Simulation summary

## RuSi (space group C2/m)
PBEsol results
average distance from the Ru site to its 4 nearest neighbors: 2.434 Å